Calculated properties

At the LAK level, KH₂PO₃S (space group Cm) (+3% biaxial strain in the (001) plane, other dimensions held) shows a hole mass (harmonic mean over directions) of 6.770 m_e, an energy relative to the unstrained cell of 4.886 meV/atom and a mean in-plane stress, positive in tension of 2.176 GPa.